Calculated properties

Task: estimate the HSE06 on r2SCAN geometries result for an O atom (bonded to 2 In, 1 Ga and 1 Zn; 3.73 Å from the defect) at interstitial H (charge -1; as a hydroxyl; nearest metals In at 2.5 Å, Ga at 2.6 Å, In at 2.8 Å, In at 2.8 Å and Zn at 2.9 Å) in low-density amorphous InGaZnO₄ (5.53 g/cm³) (remark: such values missed their lab check; a learned potential made the glass; it may ionize in a larger cell; metals trap two of the electrons, and in HSE06 such forms are almost never as stable as charge +1).
Answer: ¹⁷O quadrupole coupling C_Q (eQV_zz/h) 4.93 MHz